First-principles data

compound  space group  system  method  result
InGaAsBi  P-4m2, no. 115  in the InGaAsSb lattice  r²SCAN  mean distance to the nearest neighbour 2.595 Å; mean distance from the Bi site to its 4 nearest neighbours 2.742 Å
InCdGaF6  P312, no. 149  under biaxial strain of +3.6% in the (0001) plane, other dimensions fixed  r²SCAN  mean distance to the nearest neighbour 2.064 Å; shortest distance from Ga to its first shell of neighbours 1.921 Å; longest distance from Ga to its first shell of neighbours 1.921 Å
CuAgAl2C2O2Cl8  P1, no. 1  under uniaxial strain of +1.5% in the [010] direction, other dimensions fixed  r2SCAN+D3(BJ)  mean distance to the nearest neighbour 1.864 Å; shortest distance from O to its first shell of neighbours 1.125 Å; longest distance from O to its first shell of neighbours 1.131 Å
Sc4Co  I4/m  +1% biaxial strain in the (100) plane, other dimensions held  r²SCAN  mean distance to the nearest neighbour 2.706 Å; shortest distance from Co to its first shell of neighbours 2.705 Å; longest distance from Co to its first shell of neighbours 2.707 Å
TiZr3  P4/mmm, no. 123  in the TiTa3 lattice  GGA-PBEsol  mean distance to the nearest neighbour 2.823 Å; mean distance from the Zr site to its 8 nearest neighbours 2.823 Å
Hf2NiSi2  Immm, no. 71  in the Hf2PdSi2 lattice  r²SCAN  mean distance to the nearest neighbour 2.543 Å; mean distance from the Ni site to its 4 nearest neighbours 2.377 Å
Cu2Al3  P-3m1  +2% uniaxial strain along [11-20], other dimensions held  r²SCAN  mean distance to the nearest neighbour 2.461 Å; shortest distance from Cu to its first shell of neighbours 2.449 Å; longest distance from Cu to its first shell of neighbours 2.893 Å
Mg2SeTe  P3m1, no. 156  +4.5% shear deformation between [0001] and [1-100]  r²SCAN  mean distance to the nearest neighbour 2.628 Å; shortest distance from Mg to its first shell of neighbours 2.573 Å; longest distance from Mg to its first shell of neighbours 2.804 Å
SiSe2F5  C2/m  +0.75% shear strain between [100] and [010]  r2SCAN+D3(BJ)  mean distance to the nearest neighbour 1.841 Å; shortest distance from Se to its first shell of neighbours 2.346 Å; longest distance from Se to its first shell of neighbours 2.705 Å
InAl2PAs2  Immm, no. 71  in the GaAl2PAs2 lattice  r²SCAN  mean distance to the nearest neighbour 2.550 Å; mean distance from the In site to its 6 nearest neighbours 2.702 Å
PrAlSe2  Pm, no. 6  in the PrGaSe2 lattice  GGA-PBEsol  mean distance to the nearest neighbour 2.621 Å; mean distance from the Al site to its 3 nearest neighbours 2.567 Å
Cu7Ge  Fm-3m  +1.5% shear strain between [110] and [001]  r²SCAN  mean distance to the nearest neighbour 2.547 Å; shortest distance from Ge to its first shell of neighbours 2.547 Å; longest distance from Ge to its first shell of neighbours 2.574 Å
Mg2TiAl  P4/mmm, no. 123  in the Mg2TiSn lattice  r²SCAN  mean distance to the nearest neighbour 2.991 Å; mean distance from the Al site to its 12 nearest neighbours 3.035 Å
hexagonal Ni3Sn  -  under uniaxial strain of +2.4% in the [1-100] direction, other dimensions fixed  r²SCAN  mean distance to the nearest neighbour 2.546 Å; shortest distance from Sn to its first shell of neighbours 2.624 Å; longest distance from Sn to its first shell of neighbours 2.673 Å
NiRh2  I4/mmm, no. 139  in the IrRh2 lattice  r²SCAN  mean distance to the nearest neighbour 2.665 Å; mean distance from the Ni site to its 12 nearest neighbours 2.676 Å
Zn2Ga3ScO8  R-3m, no. 166  in the Zn2Ga3AlO8 lattice  r²SCAN  mean distance to the nearest neighbour 1.946 Å; mean distance from the Sc site to its 6 nearest neighbours 2.046 Å
Mn3Cu  Pm-3m, no. 221  in the Mn3Pt lattice  GGA-PBEsol  mean distance to the nearest neighbour 2.540 Å; mean distance from the Cu site to its 12 nearest neighbours 2.540 Å
Zr2CuH2  I4/mmm  on the lattice of Zr2PdH2  r²SCAN  mean distance to the nearest neighbour 2.271 Å; mean distance from the Cu site to its 20 nearest neighbours 3.191 Å
SnHf2SiO8  Cmmm, no. 65  in the SnGe2SiO8 lattice  r²SCAN  mean distance to the nearest neighbour 1.812 Å; mean distance from the Hf site to its 6 nearest neighbours 1.977 Å
Al5P4Sb  R3m, no. 160  in the Al5As4Sb lattice  r²SCAN  mean distance to the nearest neighbour 2.457 Å; mean distance from the P site to its 4 nearest neighbours 2.471 Å
AgSrCO3F  P-6m2, no. 187  in the KSrCO3F lattice  r²SCAN  mean distance to the nearest neighbour 1.834 Å; mean distance from the Ag site to its 9 nearest neighbours 2.962 Å
B7N4As3  I-4m2, no. 119  in the B7N4P3 lattice  r²SCAN  mean distance to the nearest neighbour 1.729 Å; mean distance from the As site to its 4 nearest neighbours 1.900 Å
β-nickel monoaluminide  -  +6.75% shear deformation between [001] and [110]  r²SCAN  mean distance to the nearest neighbour 2.401 Å; shortest distance from Ni to its first shell of neighbours 2.401 Å; longest distance from Ni to its first shell of neighbours 2.558 Å
orthorhombic ZnSiN2  Pna21  +3.6% shear strain between [001] and [100]  r²SCAN  mean distance to the nearest neighbour 1.811 Å; shortest distance from N to its first shell of neighbours 1.732 Å; longest distance from N to its first shell of neighbours 1.754 Å
CuAu-ordered GaAlN2  -  +3.38% shear deformation between [100] and [001]  r²SCAN  mean distance to the nearest neighbour 1.897 Å; shortest distance from Al to its first shell of neighbours 1.880 Å; longest distance from Al to its first shell of neighbours 1.904 Å
TiTa2Nb3  P4/mmm, no. 123  under uniaxial strain of +3% in the [110] direction, other dimensions fixed  r²SCAN  mean distance to the nearest neighbour 2.839 Å; shortest distance from Nb to its first shell of neighbours 2.826 Å; longest distance from Nb to its first shell of neighbours 2.924 Å
vanadium nitride  P-62m, no. 189  in the TiN lattice  r²SCAN  mean distance to the nearest neighbour 1.986 Å; mean distance from the V site to its first shell of neighbours 2.083 Å
SrYAg2  P4/mmm, no. 123  in the SrCaAg2 lattice  r²SCAN  mean distance to the nearest neighbour 3.188 Å; mean distance from the Y site to its 8 nearest neighbours 3.112 Å
SrCo2Ge2  I4/mmm, no. 139  in the SrRu2Ge2 lattice  r²SCAN  mean distance to the nearest neighbour 2.565 Å; mean distance from the Co site to its 4 nearest neighbours 2.365 Å
BaSc2Te4  Cccm, no. 66  in the BaIn2Te4 lattice  HSE  mean distance to the nearest neighbour 2.899 Å; mean distance from the Sc site to its 4 nearest neighbours 2.790 Å
LiNiAl2  Fm-3m, no. 225  in the LiPtAl2 lattice  r²SCAN  mean distance to the nearest neighbour 2.618 Å; mean distance from the Ni site to its 8 nearest neighbours 2.618 Å
In4PSb3  R3m, no. 160  in the Ga4PSb3 lattice  r²SCAN  mean distance to the nearest neighbour 2.559 Å; mean distance from the In site to its 4 nearest neighbours 2.591 Å